Simulation summary

paratellurite (TeO<sub>2</sub>), at 300 K | r2SCAN meta-GGA | 50% thermal conductivity accumulation frequency: 49 cm-1 | 90% thermal conductivity accumulation frequency: 242 cm-1
Ba2Zr3S8 (C2/m), at 600 K | r2SCAN+rVV10 | 50% thermal conductivity accumulation frequency: 33 cm-1 | 90% thermal conductivity accumulation frequency: 108 cm-1